Calculated properties

Formula  Space group  Case  Theory  Result
ScNi4Ge2  P42/mnm  -  r2SCAN meta-GGA  bulk modulus 166 GPa
OsFeO4  I4_1md, no. 109  189Os Mössbauer effect  r2SCAN meta-GGA  isomer shift against a source of ¹⁸⁹Ir (Os) -0.03 mm/s